First-principles data

| formula | space group | system | functional | remark | result |
|---|---|---|---|---|---|
| reaction Ru(EtCp)(dmpd)* → Ru(cyclo[C(CHCH3)CHCHCHCH])(dmpd)* + H* on Ru(0001) precovered with 1.3 dmpd per nm² | - | 1.59 nm² cell, dmpd: 2,4-dimethylpentadienyl | harmonic transition-state theory on rev-vdW-DF2 | this method missed its lab check on clean surfaces' barriers; any barrier to entering the layer is left out; may be too fast, as any rise to the separated fragments isn't counted | log10 of the reaction probability per collision from the gas (300 °C, if the layer doesn't block it) 0.0 |
| monoclinic (P21/c) HfO2 with La on 12.5% of the cation sites and compensating vacancies on 3.12% of the O sites | - | clamped to the polar phase's (001) plane at -2% biaxial strain, in its own lowest orientation, one quasi-random Hf28La4O62 cell | r2SCAN+rVV10 | - | mean Bader charge of La 2.14 e; mean Bader charge of Hf 2.70 e; mean Bader charge of O -1.36 e |
| OH-terminated Si(111) (one OH per top-layer Si) | - | etch step (*Si)3Si(OH) + HCl(g) → (*Si)3SiCl + H2O(g) (HCl replacing OH), 1.15 nm² cell | rev-vdW-DF2//r2SCAN+rVV10 | r2SCAN+rVV10 missed its lab check on barriers; a higher saddle may lie on the way; a lower path may exist; the saddle covers only a later part of the step; the saddle covers only part of the step | reverse barrier (from the adsorbed products) 0.41 eV |
| gaseous ZnF2 | - | name: zinc difluoride | CCSD(T)//ωB97X-D3(BJ) | not checked against measurements | adiabatic ionization energy 13.95 eV; vertical electron affinity 0.30 eV; adiabatic electron affinity 0.83 eV; anion vertical detachment energy 2.11 eV |
| otherwise clean Ge(001)-2×1 under +1.5% in-plane strain | - | reaction Cl* + H* → HCl(g) (recombinative desorption) at neighbouring atoms of two dimers in one row (Ge-Cl and Ge-H), 2.64 nm² cell | transition-state theory on r2SCAN+rVV10 | this method missed its lab check on barriers; the products lie above the transition state | log10 of the rate constant of crossing the barrier in s⁻¹ (300 °C) 0.7; log10 of the rate constant of crossing the barrier in s⁻¹ (400 °C) 2.5; log10 of the rate constant of crossing the barrier in s⁻¹ (500 °C) 3.9 |
| orthorhombic niobium subcarbide (Nb$_{2}$C) | No. 62 | r2SCAN structure, axes b < c < a | PBEsol + Boltzmann transport with a constant mean free path | the same calculation in r2SCAN missed its lab check | ordinary weak-field Hall coefficient at 295 K (negative if electron-like) (field along a) -10.6 ×10⁻¹⁰ m³/C; ordinary weak-field Hall coefficient at 295 K (negative if electron-like) (field along b) -23.8 ×10⁻¹⁰ m³/C; ordinary weak-field Hall coefficient at 295 K (negative if electron-like) (field along c) -9.25 ×10⁻¹⁰ m³/C; ordinary weak-field Hall coefficient at 295 K (negative if electron-like) (averaged over directions) -14.6 ×10⁻¹⁰ m³/C |
| gas-phase dissociative ionization e⁻ + HfCp2F2 → HfCpF2 + Cp⁺ + 2 e⁻ | - | - | ωB97M-V//ωB97X-D3(BJ) | not checked against measurements | thermochemical threshold energy at 0 K 12.37 eV |
| Σ3 [1$\bar{1}$0] asymmetric tilt grain boundary with boundary planes (110) and (114) in bcc Mo | - | - | GGA-PBEsol | not checked against measurements | work of separation 4.93 J/m² |
| a-Ta$_{2}$O$_{5}$ with an OH site density of 4.7 sites/nm² | - | reaction O-H* + Hf(NO3)4 → O-Hf(NO3)3* + HNO3, 1.27 nm² cell, gas at 10 Pa | transition-state theory on optB88-vdW//r2SCAN+rVV10 | r2SCAN+rVV10 missed its lab check on sticking probabilities; one patch of a glass that a learned potential made; the saddle may be that of another motion; the slab has a lower form | log10 of the net rate per site in s⁻¹, ignoring competing reactions (150 °C) -0.9; log10 of the net rate per site in s⁻¹, ignoring competing reactions (250 °C) 1.9; log10 of the net rate per site in s⁻¹, ignoring competing reactions (350 °C) 3.6; log10 of the net rate per site in s⁻¹, ignoring competing reactions (450 °C) 3.9 |
| gas-phase dissociative electron attachment e⁻ + Ta(CH2Ph)Cl4 → TaCl4⁻ + CH2Ph | - | - | ωB97M-V//ωB97X-D3(BJ) | not checked against measurements; a ground state's spin is unsure | thermochemical threshold energy at 0 K 0.06 eV |
| otherwise H-terminated 4H-SiC(0001) | - | reaction SiCl2(g) → SiCl2* (addition to dangling bonds; one Si atom bonds to the bare site) at a bare Si atom, a neighbouring Si bears H, 0.98 nm² cell | ωB97M-V//r2SCAN+rVV10 | not checked against measurements | reaction energy (from the separated reactants to the product) -1.48 eV |
| an isolated pair of neutral Cu and Ba atoms | - | lowest electronic state found, spin-unrestricted | scalar-relativistic MP2 | unlike r2SCAN's | net number of unpaired spins (0.45 Å apart) 5; net number of unpaired spins (0.7 Å apart) 1 |
| bare (110) face of tungsten | - | bis(cyclopentadienyl)dihydridomolybdenum adsorbed on a full inhibitor layer of bis(dimethylamino)dimethylsilane (bound by SiMe2(NMe2)2 → SiC4H12N* + C2H6N*; 1.3 per nm²), 1.48 nm² cell | transition-state theory on r2SCAN+rVV10 | not checked against measurements; with estimated vibrations | Arrhenius activation energy of molecular desorption (250 °C) 0.58 eV; log10 of the prefactor of molecular desorption in s⁻¹ (250 °C) 17.0; log10 of the rate constant of molecular desorption in s⁻¹ (150 °C) 10.1; log10 of the rate constant of molecular desorption in s⁻¹ (250 °C) 11.5; log10 of the rate constant of molecular desorption in s⁻¹ (350 °C) 12.4 |
| clean Si(001)-(2×1) apart from the reaction site | - | reaction SiH2* → SiH* + H* (decomposition of an adsorbed fragment; the group's H moves to a surface Si atom that is bonded to its site) bridging neighbouring atoms of two dimers in one row (Si and Ge), 2.36 nm² cell | rev-vdW-DF2//r2SCAN+rVV10 | not checked against measurements; a state with two lone dangling bonds may have a lower, spin-polarized form | reaction energy -0.13 eV |
| Ga dangling bond back-bonded to three N atoms near the interface of Si$_{3}$N$_{4}$ on the polar faces of GaN | - | 0.6 Å into the GaN from interface 1, the Ga face, (0001), of GaN against Si3N4, total charge +1, reaction: Ga-H + H on an anion → bare Ga + H2 | r²SCAN | one path at one site in one model; not checked against measurements | energy of the initial state relative to the neutral dangling bond alone, H2 in the gas and a hole at the valence edge of GaN -2.91 eV; energy of the transition state relative to the neutral dangling bond alone, H2 in the gas and a hole at the valence edge of GaN -1.58 eV; energy of the final state relative to the neutral dangling bond alone, H2 in the gas and a hole at the valence edge of GaN -1.93 eV |
| an O vacancy in amorphous Ga2O3 | - | 180-atom sample no. 1, Fermi level at the conduction band minimum, against ½O2 | HSE | a learned potential made the glass; not checked against measurements | formation energy at the most stable site (charge +2) 3.69 eV; formation energy at the most stable site (charge 0) 3.09 eV |
| the gas-phase ion-pair formation e⁻ + SbBr2(NH2) → SbBr2⁺ + NH2⁻ + e⁻ | - | - | ωB97M-V//ωB97X-D3(BJ) | not checked against measurements | thermochemical threshold energy at 0 K 10.25 eV |
| the gas-phase ligand exchange TaF5 + Zn(C2H5)2 → Ta(C2H5)F4 + Zn(C2H5)F | - | - | PBE0-D3(BJ)//ωB97X-D3(BJ) | not checked against measurements | reaction enthalpy at 298 K 41.6 kJ/mol |
| a 5-atom In cluster on α-cristobalite SiO2(101) with 4.9 F per nm² | - | unreacted with the surface | GGA-PBEsol | the same calculation in r2SCAN+rVV10 missed its lab check | energy of the heaped or upright form less the flat-lying form -0.02 eV |
| amorphous In-Ga-Zn oxide (In:Ga:Zn = 2:1:2) | - | In atom (neighbours O at 2.08, 2.13, 2.25 and 2.35 Å; nearest metal Zn at 3.19 Å; 2.1 Å from the defect) with the most spin in its sphere at an O vacancy (charge +1; the missing O was bonded to 3 In; nearest metals In at 2.1 Å, In at 2.2 Å, In at 2.6 Å, In at 3.3 Å and Zn at 3.5 Å) | r²SCAN | a learned potential made the glass; this form is never the stable one in HSE06 | net s spin on the atom (in its PAW sphere) 0.099 electrons; net p spin on the atom (in its PAW sphere) 0.079 electrons; net d spin on the atom (in its PAW sphere) 0.007 electrons |
| bare (111) face of copper | - | reaction RuO4 → RuO4* (between the inhibitors) at a full inhibitor layer of benzenethiol (bound by PhSH → C6H5S* + ½ H2; 5.4 per nm²), less one molecule per cell,, 1.48 nm² cell, gas at 10 Pa | transition-state theory on rev-vdW-DF2//r2SCAN+rVV10 | not checked against measurements; from a constrained structure, not a true saddle; the inhibitors move aside, over an unknown barrier; the top may be a constrained point on the way into the layer; with estimated vibrations | log10 of the reverse rate constant in s⁻¹ (250 °C) -6.1; log10 of the reaction probability per collision (250 °C) -7.1 |
| (10$\bar{1}$0)-cut slab of B4 (wurtzite, P63mc) GaN with 4 cationic layers and vacuum on both sides | - | bare | r2SCAN+rVV10 | not checked against measurements | mean cation Bader charge in cation layer 1 (counted from the surface, mean of both faces) 1.57 e; mean cation Bader charge in cation layer 2 (counted from the surface, mean of both faces) 1.61 e |
| the reaction Mo(NH2)F* → Mo(NH2)* + F* on Mo/N-terminated β-Mo2N(001) | - | - | RPBE//rev-vdW-DF2 | this method puts whole depositions too far uphill | reaction energy (each species adsorbed separately) 0.80 eV |
| monoclinic ordered Hf$_{0.5}$Zr$_{0.5}$O$_{2}$ | No. 7 | Hf-site Cu, polar orthorhombic phase, Hf and Zr in alternate (001) planes, charge -1, spin 1, about C1 symmetry, nucleus: Cu with 5 O at 1.93 to 2.09 Å, part of the defect and with the most spin | DD-PBE0 on HSE06 geometries | - | net spin on the atom (in its Voronoi cell) 0.999 electrons |
| gas-phase oxidative addition Ru(chd)(CO)2 + H2O → RuH(chd)(OH)(CO)2 | - | chd: 1,3-cyclohexadiene | PBE0-D3(BJ)//ωB97X-D3(BJ) (ωB97X-V for some structures) | the same calculation in ωB97M-V missed its lab check on transition metals' reaction enthalpies; a species has a lower, rearranged form | reaction enthalpy at 298 K 12.1 kJ/mol |
| ($\bar{1}$11)-oriented monoclinic HfO$_{2}$ after surface hydroxylation (2.3 × 10¹⁴ terminal and 2.3 × 10¹⁴ bridging OH groups/cm²) | - | C atom (bonded to H, N and C, and to Hf of the surface) of intact adsorbed pyrrole, coverage 0.76 per nm² | HSE06 ΔSCF on r2SCAN+rVV10 geometries | not checked against measurements | core-level C 1s binding-energy shift (relative to C bonded to H, N and C in gaseous pyrrole) -0.60 eV |
| wz-AlN:Mg,Si with 8.33% Mg and 8.33% Si as percentages of all cation sites | - | (0001) film at +2% biaxial strain, one quasi-random Al40Mg4Si4N48 cell, single domain | r²SCAN | not checked against measurements | elastic constant C11 352 GPa; elastic constant C12 105 GPa; elastic constant C13 102 GPa; elastic constant C33 306 GPa; elastic constant C44 124 GPa |
| substitutional fluorine impurity (F_O) in amorphous In-Ga-Zn-O of composition In:Ga:Zn = 1:1:2 | - | at an O site originally bonded to In at 2.04 Å, Zn at 2.07 Å, Zn at 2.10 Å, In at 2.17 Å | HSE06 (relaxed in HSE06) | a learned potential made the glass; not checked against measurements; one site in one model | transition level below conduction band (+1/-1) -0.11 eV |
| H⁻ + NiH⁺ ion-pair channel of gas-phase NiH$_{2}$ under electron impact | - | - | r2SCAN-D4//ωB97X-D3(BJ) | not checked against measurements; a ground state's spin is unsure | thermochemical threshold energy at 0 K 10.07 eV |
| the gas-phase reaction SeH(SiMe3) → SeH + SiMe3 | - | - | r2SCAN-D4//PBE0-D3(BJ) | - | bond dissociation enthalpy at 298 K 332.2 kJ/mol |
| [IrCl2(H2O)4]⁺(aq) | - | octahedral, spin multiplicity 1 | ωB97M-V/SMD//B3LYP-D4 with no outer waters | - | lowest Wiberg bond order from Ir to Cl 0.47; highest Wiberg bond order from Ir to Cl 0.48; Wiberg bond order from Ir to water 0.38 |
| gaseous SnH3I | - | name: trihydridoiodotin | binary-encounter-Bethe (BEB) theory on Hartree-Fock orbitals with an ωB97M-V threshold | not checked against measurements | total electron-impact ionization cross section at 10 eV 0.257 Å²; total electron-impact ionization cross section at 12 eV 1.26 Å²; total electron-impact ionization cross section at 15 eV 3.32 Å²; total electron-impact ionization cross section at 20 eV 6.17 Å²; total electron-impact ionization cross section at 30 eV 9.34 Å²; total electron-impact ionization cross section at 50 eV 10.9 Å² |